Simulation summary

| formula | symmetry | case | method | result |
|---|---|---|---|---|
| CoNi4Al5 | P3m1 | biaxially strained by -3.6% in the (0001) plane | r2SCAN meta-GGA | average DOS within approximately ±0.2 eV of the Fermi level 0.586 states/eV per atom; spin polarisation near the Fermi level -21.80 %; maximum site-projected spin moment 1.479 μB |
| Ti5Al3 | Cmmm | - | HSE06 hybrid DFT | average DOS within approximately ±0.2 eV of the Fermi level 0.576 states/eV per atom |
| TiPd2NiGe2 | P-4m2 | at the lattice parameters of ZrPd2NiGe2 | AM05 | average DOS within approximately ±0.2 eV of the Fermi level 1.117 states/eV per atom |
| Co5Cu | P-6m2 | - | HISS | average DOS within approximately ±0.2 eV of the Fermi level 0.381 states/eV per atom; spin polarisation near the Fermi level -49.72 %; maximum site-projected spin moment 2.110 μB |